DFT results

formula, case, method, remark, ε(+1/-1) above the valence band of orthorhombic-phase HfO₂ [eV]
near-interface H interstitial in the o-HfO₂(100)/a-SiO₂ stack, "distance to interface 1 = 1.9 Å, in a-SiO₂, CN(O) = 1 at q = +1, CN(Si) = 1 at q = -1", TASK, one site in one model; its depth differs with its charge; the same calculation in HSE06 missed its lab check, 3.51